Computed values

Compound; Method; Remark; Result
film of Pt(111) on Pt3Ge2(001); r²SCAN+rVV10; -; "ideal work of separation 2.92 J m-2; smallest cross-interface atomic separation 2.35 Å; contact potential V_c 0.95 eV"
Pa-3 PdAs2(100) on I-42m Cu2WS4(001); r²SCAN+rVV10; this method failed a lab check: work of separation; ideal work of separation 0.32 J m-2
film of TaB2(10-12) on Sr3Ti2O7(001); r²SCAN+rVV10; this method failed a lab check: work of separation; ideal work of separation 1.72 J m-2
TiAl(101) on TiSi2(001) (C54 structure); r²SCAN+rVV10; this method failed its lab check; "ideal work of separation 3.89 J m-2; effective work of adhesion min(W_sep, 2γ_metal) 3.89 J m-2; Young's contact angle 26 deg"
film of TaAs2(10-1) on PbSe(100); r²SCAN+rVV10; this method failed a lab check: work of separation; ideal work of separation 0.51 J m-2
film of InGaAs2(100) [zincblende (110)] on XeF3(010); r²SCAN+rVV10; -; "ideal work of separation 1.78 J m-2; smallest cross-interface atomic separation 1.78 Å; interface dipole potential -0.79 eV"
film of LuPd(100) on TiO2(100) (P42/mnm); r²SCAN+rVV10; this method failed a lab check: work of separation; ideal work of separation 2.75 J m-2
film of BP(110) on Ag2MoO4(110); r²SCAN+rVV10; -; "ideal work of separation 1.59 J m-2; smallest cross-interface atomic separation 1.44 Å; interface dipole potential 0.49 eV"